Computed values

PET-OMAD-S (machine-learned potential) run on SrAu2As2 (P4/nmm) finished: energy of formation = -0.51 eV per atom
B3LYP run on Mg4SSe3 (R3m, No. 160), neutral selenium vacancy (site 2 of 3), 32-site supercell finished: computed widest gap near the Fermi level = 2.629 eV, computed gap between filled and empty levels = 2.629 eV
rev-vdW-DF2 run on 2H-WS2 (P63/mmc, No. 194) finished: lattice constant a = 3.170 Å, lattice constant c = 12.39 Å [measured: a = 3.153, c = 12.323 Å (2H)]
r2SCAN+D3(BJ) run on WMoS2Se2 (Pm, No. 6) (remark: doubtful) finished: mean electron mass = 0.75 electron masses
GGA-PBEsol run on Sn3SSe5, neutral selenium vacancy (site 2 of 5) in a sheet, 27-site supercell (remark: doubtful) finished: ionization potential = 4.93 eV
GGA-PBEsol run on LiAg3C2O6 (P1, No. 1) finished: computed band gap = 0.91 eV
GGA-PBEsol run on Pt2Au (C2/c, No. 15) finished: energy of formation = 0.07 eV per atom
GGA-PBE run on 1T-PtSe2 (P-3m1, No. 164), 2D slab, 3-layer (remark: doubtful) finished: work function = 4.53 eV
GGA-PBEsol run on Ge2SiN4 (Pm), C substituting for N (site 4 of 8), 1 in 16 finished: lattice constant a = 7.948 Å, lattice constant b = 3.044 Å, lattice constant c = 7.945 Å, mean distance from the doped site to its 3 nearest neighbours = 1.847 Å, change in volume per atom = 1.312 %
GGA-PBEsol run on chalcopyrite CdGeP2 (I-42d), (110) surface, 4.0 Å film finished: ionization potential = 5.66 eV
GGA-PBEsol run on Cu3TaTeSe3 (R3m) finished: density = 6.707 g/cm³, mean distance to the nearest neighbour = 2.447 Å, lattice constant a = 8.096 Å, lattice constant c = 9.630 Å, mean distance from Te to its 4 nearest neighbours = 2.598 Å, mean distance from Se to its 4 nearest neighbours = 2.436 Å
LDA run on L12 Ni3Si, neutral boron interstitial defect, 32-site supercell finished: density of states within about 0.4 eV of the Fermi level = 0.480 states/eV per atom